Computed values

MoTa2C3 (No. 164) was studied in GGA-PBEsol, where its c33 equals 557.3 GPa, its c44 equals 263.5 GPa, its direction-averaged ω_p equals 6.336 eV, its ab-plane unscreened plasma frequency equals 6.313 eV, its ħω_p,c equals 6.381 eV and its direction-averaged resistivity scaling figure of merit (ρ_0λ) equals 8.116 10⁻¹⁶ Ω m².